Ir5Al (Cmmm), Ir-site Pt (Pt_{Ir}) (site 1 of 3), sublattice concentration 1/30
functional: HSE12s
average DOS within approximately ±0.4 eV of the Fermi level: 0.614 states/eV per atom

CaRh2GaGe (I4mm), Ga-site Zn (Zn_{Ga}), sublattice concentration 1/5
functional: GGA-PBEsol
ΔE_sub: 0.89 eV

Be2SnSiSbAs3 (P1)
functional: r²SCAN
transverse elastic wave velocity in the polycrystal: 3.168 km s⁻¹
Debye characteristic temperature from elastic data: 372.5 K

RbLiSnCl6 (P312)
functional: GGA-PBEsol
bulk modulus B: 14 GPa

Hf3S3Se2Te, neutral Te antisite on the S site (Te_{S}) in a sheet, simulation box of 36 atoms
functional: AM05
remark: doubtful
ionization potential: 5.47 eV

Ca2AgAl7 (P4mm), neutral Al vacancy (V_{Al}) (site 3 of 5), simulation box of 40 atoms
functional: HSE
average DOS within approximately ±0.4 eV of the Fermi level: 0.238 states/eV per atom

RhMn3Te8 (R-3m), isolated sheet, 1 monolayer
functional: HSE
vacuum work function: 5.04 eV

LiRhSe2 (P-3m1)
functional: HSE
computed energy band gap: 1.33 eV

La2Ir4CuSi3 (P-4m2), neutral interstitial O atom (O_{i}), simulation box of 30 atoms
functional: r²SCAN
greatest distance moved by any host atom: 0.643 Å

Te2Br (Pnma), Br-site Cl (Cl_{Br}) (site 2 of 2), sublattice concentration 1/16
functional: r2SCAN+D3(BJ)
lattice constant a: 15.30 Å
unit cell dimension b: 4.018 Å
unit-cell parameter c: 13.05 Å
mean distance between the dopant and its 2 nearest neighbours: 2.798 Å
relative change in volume per atom: -0.384 %

Ta2AgAl3 (P63/mmc), (10-10) surface, 4.5 Å film
functional: SOGGA
remark: doubtful: it includes the strain energy of another functional's geometry
γ_surf: 2.36 J m⁻²

Sc3SeTeS (C2/c)
functional: PET-OMAD-S (machine-learned potential)
formation energy: -1.61 eV per atom

YRhPtSi2 (I-4m2), neutral O interstitial, 25-atom cell
functional: HSE
average DOS within approximately ±0.4 eV of the Fermi level: 0.371 states/eV per atom

(100)-oriented Na5HCl4 surface (I4/mmm), film 7.8 angstroms in thickness
functional: TPSS
ionization potential: 5.43 eV

stannite Cu2CdSnSe4 (I-42m), W substituting for Sn, 1 in 4
functional: r2SCAN+D3(BJ)-ATM
computed occupied-unoccupied gap: 0.000 eV

TiPt3Cu2 (P2/m)
functional: r²SCAN
computed energy band gap: 0.00 eV